Simulation summary

| compound | system | theory | remark | precursor-state adsorption energy before reaction (negative = bound) [eV] |
|---|---|---|---|---|
| bare MgO film surface, (100) orientation | reaction MoO2Cl2 → MoO2Cl* + Cl* (dissociative adsorption), 1.41 nm² surface cell | r2SCAN+rVV10 | not checked against measurements | -1.83 |